## Σ21 (541)[-111] symmetric tilt grain boundary in diamond-cubic Si
r2SCAN results
remark: may depend on the cell's size
shortest Si-Si distance: 2.29 Å